AgNaCdSiS4 (I-4)
functional: HSE06 hybrid DFT
lowest optical phonon at the zone centre (negative if imaginary): 46.62 cm⁻¹

TiIr7 (Fm-3m), +2% biaxial strain in the (001) plane, other dimensions held
functional: PET-OMat-S (machine-learned potential)
lowest optical phonon at the zone centre (negative if imaginary): 84.68 cm⁻¹